DFT results

## reaction Ru(C2H5)Cp(CO)* → Ru(C2H5)(CO)* + (Cp)* on Ru(0001)
harmonic transition-state theory on RPBE//rev-vdW-DF2 results
remark: DFT didn't follow the whole path
log10 of the forward rate coefficient in s⁻¹ at 200 °C: 6.7
log10 of the forward rate coefficient in s⁻¹ at 300 °C: 7.9
log10 of the forward rate coefficient in s⁻¹ at 400 °C: 8.8
log10(k_rev/s⁻¹) at 300 °C, per site at unit coverages: 0.8

## Ru adatom on pristine freestanding monolayer h-BN
r2SCAN+rVV10 results
remark: this method missed its lab check; the top is a crossing of two electronic states
penetration transition-state energy vs. free atom: 4.62 eV
ETS for penetration vs. bulk Ru: 11.29 eV

## SiH₄ adsorbed on the clean Co(0001) surface, coverage 1.19 per nm², reacted: split into SiH3 (on Co) and H (on Co), 1 Si-H bond opened
rev-vdW-DF2 results
remark: the same calculation in r2SCAN+rVV10 missed its lab check
adsorption energy of the reacted state relative to the gas-phase molecule (negative if exothermic): -2.13 eV

## O vacancy near the interface of SiO2 on Si(001) under 1.5% biaxial tension, 2.7 Å from interface 1 in a-SiO₂, coordinated by 2 Si
HSE06 results
remark: one site in one model; one charge is only metastable; this method missed its lab check
(+1/0) charge transition level above the Si VBM: -3.08 eV
trap depth below the Si conduction band, +1/0 transition: 3.96 eV
thermodynamic transition level ε(+1/0) relative to the valence band maximum of amorphous SiO₂: 0.61 eV
trap level (+1/0) below EC of a-SiO₂: 6.86 eV

## clean TiN(100) surface, reaction [C2H5O]* + Ru(dmbd)(CO)3 → [C2H5O]Ru(dmbd)(CO)2* + CO (Ru(dmbd)(CO)3 = tricarbonyl(2,3-dimethylbutadiene)ruthenium) at a full inhibitor layer of ethanol (bound by EtOH → C2H5O* + ½ H2; 6.7 per nm²), less one molecule per cell,, in-plane cell area 1.78 nm²
r2SCAN+rVV10 results
remark: not checked against measurements
reaction energy between isolated reactants and isolated products: 1.39 eV

## α-cristobalite SiO₂(101) surface with 4.9 single silanols/nm², etch step (*O)3Si(CF3) + HCl(g) → (*O)2SiCl(CF3) + *OH (HCl breaking the Si-O back bond), A_cell = 1.63 nm²
transition-state theory on r2SCAN+rVV10 results
remark: this method missed its lab check on barriers
log10 of the forward rate per vacant site (s⁻¹) from the gas at a reactant partial pressure of 1 Torr and 25 °C: -19.7
log10 of the forward rate per vacant site (s⁻¹) from the gas at a reactant partial pressure of 1 Torr and 250 °C: -10.4
log10 of the forward rate per vacant site (s⁻¹) from the gas at a reactant partial pressure of 1 Torr and 600 °C: -5.3
log base 10 of the per-second reaction rate constant of the adsorbed species at 25 °C: -16.4
log base 10 of the per-second reaction rate constant of the adsorbed species at 250 °C: -4.4
log base 10 of the per-second reaction rate constant of the adsorbed species at 600 °C: 1.9

## the gas-phase reaction WOCl4(NH3) → WOCl4 + NH3
a collision-limit estimate on ωB97M-V//PBE0-D3(BJ) results
remark: not checked against measurements
log10 k∞ (s⁻¹), upper bound, 200 °C: 6.2
log10 k∞ (s⁻¹), upper bound, 300 °C: 8.0
log10 k∞ (s⁻¹), upper bound, 400 °C: 9.2

## a-Ga-Zn-O (cation ratio Ga:Zn = 1:1), Ga atom (bonded to 4 O at 1.83 to 1.87 Å) (the higher in coupling of 2 such), defect-free, melt-quenched sample 2
r2SCAN with semicore states results
remark: such values missed their lab check; a learned potential made the glass; the sign means little, as η is near 1
⁷¹Ga quadrupole coupling constant (C_Q): -7.5 MHz

## clean gold (111) surface, ordered monolayer of the phosphonic acid C12H27O3P (R-PO(OH)2 → RPO3* + H2, R = dodecyl), 3.92 molecules/nm², 2 per cell
BEEF-vdW on rev-vdW-DF2 geometries results
remark: not checked against measurements; without the herringbone reconstruction
per-molecule reaction energy ΔEr (from the uncoated surface and gaseous reactant, ΔEr < 0 favorable): 0.92 eV
bare-substrate work function: 5.39 eV

## mono-H-terminated Si(100)-(2×1) (one H bonded to each dimer atom), etch step (*Ge)(*Si)(*SiH)SiH + H(g) → (*Si)(*SiH)SiH2 + *Ge• (H• breaking the Si-Ge back bond, from the Si side; Ge in place of one of the site's Si neighbours), 1.18 nm² slab cell
r2SCAN+rVV10 results
zero-point vibrational energy correction to the reaction energy, separated reactants to product: 0.19 eV

## non-crystalline SiOₓ of composition x = 1.75 (Si₄₀O₇₀ cell), reaction Si-O + HF → Si-F + H-O of one molecule with one Si-O bond, once the molecule has reacted with one 1.63 Å bond between the attacked Si (bonded to 4 O) and the leaving O (bonded to 2 Si, bond angle 119°), selected for its low transition state
r2SCAN+rVV10 results
remark: the glass is a bond-switching model; the attacked bond doesn't fully break
r(Si_attacked–O_leaving): 1.82 Å
r(Si_attacked–F_molecule): 1.70 Å
distance d(F–H) between the molecule's F and the H being transferred: 2.13 Å
leaving O–transferred H separation: 0.98 Å

## interstitial F at the metastable form of the coincidence interface of IrAl(110) with O-terminated α-quartz SiO2(0001), minimum-energy site, areal solute density 1/1.27 nm⁻², commensurate 10:6 surface cells, θ = 0°, ε(SiO₂) = 1.4%, -0.6%
r2SCAN results
remark: an idealized interface, with no sites tried inside the SiO2; the partner has distorted; the clean interface may be only metastable; the host has moments that may be an artifact
closest F-Al separation at the solute atom: 1.78 Å
Bader charge of the fluorine solute: -0.96 e
V_Voronoi of the F solute: 15.3 Å3